First-principles data

## baddeleyite-type hafnium oxide, F_i–Ti_Hf center, charge -2, spin 1/2, about C1 symmetry, nucleus: Ti with 7 O at 1.97 to 2.39 Å, part of the defect and with the most spin
PBEsol on HSE06 geometries results
remark: not checked against measurements
quadrupole coupling eQVzz/h of ⁴⁷Ti: 32.1 MHz